Computed values

r²SCAN+rVV10 predicts that Pd2SnTe3Se3 (space group R3) has a width of the photon-energy range with indefinite permittivity of 0.00 eV, a CIELAB chroma C*_ab of 3, a L* colour parameter of 87, a CIE a* of -2, a b* value of 3 and a smallest eigenvalue of the plasma frequency tensor of 2.50 eV. a calculation of effective masses (r²SCAN on HSE06's structure, without spin-orbit coupling) predicts that SnSr3SeS3 (space group Cm, monoclinic) has an average effective mass of holes of 0.17 m₀, a DOS effective mass of electrons m_de of 0.50 m₀, a smallest principal value of the conduction-band effective mass tensor of 0.07 m₀, an electron effective mass in the heaviest direction of 1.08 m₀, a splitting between the lowest and next conduction bands at the conduction band minimum of 0.18 eV and a valence-band DOS effective mass of 0.18 m₀. r²SCAN+rVV10 predicts that IBr (iodine(I) bromide) (space group Cmcm, orthorhombic) has a calculated E_gap of 1.63 eV. r²SCAN predicts that ReV2LiO9 (space group P2, monoclinic) has a formation energy per atom of -2.15 eV atom⁻¹. HSE gives PbGeO3 (space group R-3) a calculated E_gap of 4.12 eV. In the lab, PbGeO3 (phase not stated) shows an optical gap of 3.94 eV (powder, nanostructure, flower-like microstructures of nanorods 100-300 nm wide, optical absorption edge). AMSET in r²SCAN with spin-orbit coupling gives AlSn2TaO6 (space group R3) (temperature: 300, carriers: holes, doping: 19) a μ_p at 300 K from AMSET of 54 cm2/V·s and a p-type Seebeck coefficient S (10¹⁹ cm⁻³, 300 K, AMSET) of 202 μV K⁻¹. G0W0 from r²SCAN gives Mg6COF6 (space group Fm-3m) a calculated spin-orbit-corrected G0W0 minimum direct gap of 4.09 eV and a lowest direct bandgap relative to the fundamental bandgap (one-shot GW with spin-orbit interaction) of 0.00 eV. r²SCAN predicts that the (001) surface of La3CuGe2 (space group Pnma) has a surface energy of 0.87 J/m2. GGA-PBE gives CdBr2Cl4 (space group P2/m, monoclinic) a net spin moment of 0.00 μB per atom. r²SCAN+D4 gives HgAgSI (space group Pmma, orthorhombic) a DOS effective mass of electrons m_de of 0.28 m₀, a minimum energy separation to the next conduction band for states near the CBM of 0.70 eV, a smallest principal value of the conduction-band effective mass tensor of 0.25 m₀, an electron effective mass in the heaviest direction of 0.37 m₀, a splitting between the lowest and next conduction bands at the conduction band minimum of 0.80 eV and a valence-band DOS effective mass of 3.71 m₀. HSE predicts that Rb2CuPdCl5 (space group P4/mmm) has a calculated smallest direct gap of 2.34 eV, a volumetric mass density of 3.50 g/cm^3 and an energy above the convex hull of competing phases of 31 meV/atom. PBEsol, at 300 K with vibrations predicts that Tl2CuMg3Ca3 (space group P-62m, hexagonal) has a PBEsol volume at 300 K including vibrational effects of 25.62 Å³/atom.